{"compound": "reaction Fe(C4H6)(CO)3(g) + e⁻ → Fe(C4H6)(CO)2⁺(g) + CO(g) + 2e⁻", "system": "ligand: butadiene", "method": "r²SCAN-D4//ωB97X-D3(BJ)", "remark": "not checked against measurements; the double hybrid and the other functionals disagree; a ground state's spin is unsure", "thermochemical threshold at 0 K [eV]": 9.18}
{"compound": "gas-phase dissociative electron attachment e⁻ + AlMe2(dmae) → AlMe(dmae)⁻ + CH3", "system": "dmae: 2-dimethylaminoethoxo", "method": "B2GP-PLYP-D3(BJ)//ωB97X-D3(BJ)", "remark": "not checked against measurements", "thermochemical threshold at 0 K [eV]": 3.38}
{"compound": "gas-phase dissociative ionization e⁻ + SiBr(NMe2) → Si(NMe2)⁺ + Br + 2 e⁻", "method": "ωB97M-V//ωB97X-D3(BJ)", "remark": "not checked against measurements", "thermochemical threshold at 0 K [eV]": 10.06}
{"compound": "the gas-phase dissociative ionization e⁻ + AlCl2(PH3) → AlCl2 + PH3⁺ + 2 e⁻", "method": "ωB97M-V//ωB97X-D3(BJ)", "remark": "not checked against measurements", "thermochemical threshold at 0 K [eV]": 10.30}
{"compound": "gas-phase dissociative ionization e⁻ + Hf(MeCp)(NMe2) → Hf(NMe2)⁺ + MeCp + 2 e⁻", "method": "r²SCAN-D4//ωB97X-D3(BJ)", "remark": "not checked against measurements; a ground state's spin is unsure", "thermochemical threshold at 0 K [eV]": 9.97}
{"compound": "gas-phase reaction e + C2H5 → C2H4 + H⁺ + 2e", "system": "parent molecule: ethyl radical", "method": "r²SCAN-D4//ωB97X-D3(BJ)", "remark": "not checked against measurements", "thermochemical threshold at 0 K [eV]": 15.37}
{"compound": "gas-phase dissociative electron attachment e⁻ + SnMe3(SiH3) → SnMe2(SiH3) + CH3⁻", "method": "r²SCAN-D4//ωB97X-D3(BJ)", "remark": "not checked against measurements", "thermochemical threshold at 0 K [eV]": 2.75}
{"compound": "gas-phase dissociative electron attachment e⁻ + SiH2(nBu) → SiH(nBu) + H⁻", "method": "PBE0-D3(BJ)//ωB97X-D3(BJ)", "remark": "not checked against measurements", "thermochemical threshold at 0 K [eV]": 2.29}
{"compound": "gas-phase reaction e + SnF4(AsH3) → SnF3(AsH3) + F⁺ + 2e", "method": "PBE0-D3(BJ)//ωB97X-D3(BJ)", "remark": "not checked against measurements", "thermochemical threshold at 0 K [eV]": 21.90}
{"compound": "the gas-phase ion-pair formation e⁻ + MnCl3 → MnCl2⁺ + Cl⁻ + e⁻", "method": "r²SCAN-D4//ωB97X-D3(BJ)", "remark": "not checked against measurements", "thermochemical threshold at 0 K [eV]": 8.89}
{"compound": "gas-phase DI channel e⁻ + OsOF → 2e⁻ + OsO⁺ + F", "method": "CCSD(T)//ωB97X-D3(BJ)", "remark": "not checked against measurements; some of this molecule's thresholds have a large triples correction; a ground state's spin is unsure", "thermochemical threshold at 0 K [eV]": 14.23}
{"compound": "gas-phase dissociative ionization e⁻ + SiMe3(CH2tBu) → SiMe2(CH2tBu)⁺ + CH3 + 2 e⁻", "method": "B2GP-PLYP-D3(BJ)//ωB97X-D3(BJ)", "remark": "not checked against measurements", "thermochemical threshold at 0 K [eV]": 9.68}
{"compound": "electron-impact ion-pair formation from gas-phase RuF4 giving RuF3⁺ and F⁻", "method": "B2GP-PLYP-D3(BJ)//ωB97X-D3(BJ)", "remark": "not checked against measurements; a ground state's spin is unsure", "thermochemical threshold at 0 K [eV]": 10.68}
{"compound": "gas-phase dissociative ionization e⁻ + Ni(CO)3(SMe2) → Ni(CO)3 + Me2S⁺ + 2 e⁻", "method": "r²SCAN-D4//ωB97X-D3(BJ)", "remark": "not checked against measurements", "thermochemical threshold at 0 K [eV]": 9.41}
{"compound": "the gas-phase dissociative electron attachment e⁻ + MoCl(PMe3)2 → Mo(PMe3)2⁻ + Cl", "method": "B2GP-PLYP-D3(BJ)//ωB97X-D3(BJ)", "remark": "not checked against measurements; a ground state's spin is unsure", "thermochemical threshold at 0 K [eV]": 5.16}
{"compound": "electron-impact ion-pair formation from gas-phase BCl3(AsH3) giving BCl2(AsH3)⁺ and Cl⁻", "method": "PBE0-D3(BJ)//ωB97X-D3(BJ)", "remark": "not checked against measurements", "thermochemical threshold at 0 K [eV]": 7.07}
{"compound": "the gas-phase ion-pair formation e⁻ + IrCp(C2Me2) → IrCp⁻ + MeC≡CMe⁺ + e⁻", "system": "C2Me2: 2-butyne", "method": "ωB97M-V//ωB97X-D3(BJ)", "remark": "not checked against measurements", "thermochemical threshold at 0 K [eV]": 12.37}
{"compound": "OH⁺ + SbO(OH) + 2e⁻ fragmentation channel of gas-phase SbO(OH)2 under electron impact", "method": "B2GP-PLYP-D3(BJ)//ωB97X-D3(BJ)", "remark": "not checked against measurements", "thermochemical threshold at 0 K [eV]": 14.60}
{"compound": "gas-phase dissociative ionization e⁻ + HfCpH3 → HfH3⁺ + Cp + 2 e⁻", "method": "r²SCAN-D4//ωB97X-D3(BJ)", "remark": "not checked against measurements", "thermochemical threshold at 0 K [eV]": 12.23}
{"compound": "gas-phase reaction e + TaF3(NH2) → TaF2(NH2) + F⁺ + 2e", "method": "CCSD(T)//ωB97X-D3(BJ)", "remark": "not checked against measurements", "thermochemical threshold at 0 K [eV]": 23.00}
{"compound": "the gas-phase dissociative ionization e⁻ + NEtMe → CH3NCHCH3⁺ + H + 2 e⁻", "system": "parent molecule: ethylmethylaminyl radical", "method": "CCSD(T)//ωB97X-D3(BJ)", "remark": "not checked against measurements", "thermochemical threshold at 0 K [eV]": 10.02}
{"compound": "gas-phase dissociative attachment (e + Ru(CO)3(N2) → CO + Ru(CO)2(N2)⁻)", "method": "r²SCAN-D4//ωB97X-D3(BJ)", "remark": "not checked against measurements", "thermochemical threshold at 0 K [eV]": 0.10}
{"compound": "gas-phase dissociative ionization e⁻ + Ga(allyl)3 → Ga(allyl)2 + allyl⁺ + 2 e⁻", "method": "r²SCAN-D4//ωB97X-D3(BJ)", "remark": "not checked against measurements", "thermochemical threshold at 0 K [eV]": 10.42}
{"compound": "MoCl3⁻ formation by electron attachment to gas-phase MoCl3I with loss of a neutral iodine atom", "method": "B2GP-PLYP-D3(BJ)//ωB97X-D3(BJ)", "remark": "not checked against measurements", "thermochemical threshold at 0 K [eV]": -0.03}